First-principles data

Compound; Space group; Case; Method; Remark; Result
As1 Ga6 P4 Sb1; Pm, #6; neutral vacant phosphorus site (site 4 of 4), 24-atom host supercell; r²SCAN; -; "average outward displacement of the defect's nearest neighbors -0.179 Å; maximum host-atom displacement Δr_max 0.761 Å"
Cd4SeSTe2; I-4; -; LDA; doubtful: it includes the strain energy of another functional's geometry; formation energy referenced to the I-42d phases of Cd2SeTe and Cd2STe 0.550 meV per atom
F6 Hg1 Na1 Rb2; Fm-3m, #225; substitutional silver on the mercury site, 1/4 substitution; LDA; doubtful: the average over energy may be far from the value at the Fermi level itself, and can even change the other way; density of electronic states g(E) within roughly 0.4 eV on either side of the Fermi level 0.482 states/eV per atom
RbFeSe2; C2/c; As substituting for Se, 1 in 16; r²SCAN+rVV10; -; "net μ_spin per cell 1 Bohr magnetons; maximum site-projected spin moment 3.485 Bohr magnetons"
Cu1 Hf1 Pd1 Si2; I-4m2, #119; (100) surface, thickness t = 5.6 Å; r²SCAN+D3(BJ)-ATM+SOC; -; work function 4.7 eV
GaAl4P4Sb; C2; -; PBEsol; -; cell volume per atom 22 Å3/atom
Al1 Ga2 In2 N5; C2, #5; (100) surface, thickness t = 11.1 Å; r²SCAN; -; theoretical electronic band gap 0.7 eV
In2SeS; Pmn21; sheet, 3 layers; TASK; -; theoretical minimum vertical band gap 2.082 eV
Ca1 Zn11; I4_1/amd, #141; substitutional magnesium on the zinc site (site 1 of 3), 1/22 substitution; r²SCAN-L; doubtful: it includes the strain energy of another functional's geometry; substitutional energy -0.4 eV
Cd1 Cu2 Ge1 S1 Se3; Cm, #8; -; r²SCAN; -; cell volume per atom 22 Å3/atom
Nb3 Se2; -; neutral vacant niobium site (10-fold site) in a sheet, 45-atom host supercell; PBEsol; -; density of electronic states g(E) within roughly 0.4 eV on either side of the Fermi level 0.432 states/eV per atom
Au1 In1 Sb1; P3m1, #156; (11-20) surface, thickness t = 6.1 Å; PBEsol; -; work function 4.4 eV
Ge1 N2 O1 Ti1; Cc, #9; substitutional silicon on the germanium site, 1/6 substitution; r²SCAN; -; "lattice constant a 9.740 Å; unit-cell parameter b 5.964 Å; unit-cell edge length c 5.211 Å; average bond length at the dopant site (4 nearest neighbors) 1.711 Å; relative change in volume per atom -1.565 %"
As2 Se3; C2/m, #12; substitutional ruthenium on the arsenic site (6-fold site), 1/12 substitution; rVV10; doubtful: the moment doesn't fit the electron count, so bands are partly filled on this k-mesh; "net μ_spin per cell 0.750 Bohr magnetons; maximum site-projected spin moment 0.415 Bohr magnetons"
In8 Sr1; I4/mmm, #139; -; PBEsol; -; E_f -0.2 eV per atom
Co5 Ir4; -; (110) surface slab, approx. thickness: 11 Å, orientation: {100} (parent cubic basis), substitution: Ru for outermost Co; r²SCAN; doubtful; work function 5.3 eV
β-B3Si; -; substitutional chromium on the boron site (site 2 of 4), 1/24 substitution; r²SCAN; -; substitutional energy 4.0 eV
Au2 Nb2 Ta1; Fmmm, #69; -; HSE06; -; density of electronic states g(E) within roughly 0.4 eV on either side of the Fermi level 0.508 states/eV per atom
AuAg4In7; Amm2; neutral B interstitial, 24-atom cell, from the pure elements; MACE-MPA-0 (machine-learned potential); -; ΔEf 2.0 eV
Sr2Pd; I4/mcm; -; PET-OMAD-S (machine-learned potential); -; cell volume per atom 32 Å3/atom
B1 Co1 Cr1; Fmmm, #69; -; PBEsol; -; "density of electronic states g(E) within roughly 0.2 eV on either side of the Fermi level 0.861 states/eV per atom; spin polarisation in the vicinity of the Fermi level -3.36 %; maximum site-projected spin moment 0.707 Bohr magnetons"
Pb6 S2 Se1 Te3; C2/m, #12; (010) surface, thickness t = 13.2 Å; vdW-DF2; -; theoretical minimum vertical band gap 0.982 eV
Ba3 Fe2 In1 O9; P-3m1, #164; -; PBEsol+DMFT; -; "highest long-lived on-site d-electron moment in the paramagnetic (PM) phase 3.425 Bohr magnetons; largest equal-time local magnetic moment of any d shell 3.629 Bohr magnetons"
NaO3Cl; P213; Mg substituting for Na, 1 in 8; r²SCAN; -; "net μ_spin per cell 1 Bohr magnetons; maximum site-projected spin moment 0.082 Bohr magnetons"